Computed values

* the reaction NiCl* → Ni* + Cl* on Al/Ni-terminated NiAl(110) precovered with 6.4 CH per nm², 0.94 nm² cell: rev-vdW-DF2 (remark: the layer has a lower arrangement that the search missed; counts from the reactant's rearranged layer) Ni–Cl distance in the transition state, breaking bond 2.80 Å, magnitude of the imaginary frequency at the transition state in the rigid-slab approximation 61 cm-1, q_ads(TS), net Bader charge -0.61 e, change in forward activation energy on including zero-point energy -0.01 eV